Simulation summary

Q: What does GFN1-xTB (tight binding) give for TiS2 (P-3m1) (remark: doubtful: it relaxed to a cell whose proportions differ from the given one's by over 8%)?
A: The lowest optical phonon at the zone centre (negative if imaginary) is 223.5 cm⁻¹.

Q: What does LDA give for cubic Cs4TiSe4 (P-43m)?
A: The lowest optical phonon at the zone centre (negative if imaginary) is 25.04 cm⁻¹.